First-principles data

## pristine Cu(111), reaction HfCl4 → HfCl3* + Cl* at a full inhibitor layer of ethanol (bound by EtOH → C2H5O* + ½ H2; 4.7 per nm²), less one molecule per cell,, 1.48 nm² supercell
r2SCAN+rVV10 results
remark: the inhibitors move aside, over an unknown barrier
q_Bader of the reacting Cu atom at the transition state: 0.10 e
q_Bader of the reacting Hf atom at the transition state: 2.36 e
q_Bader of the reacting Cl atom at the transition state: -0.59 e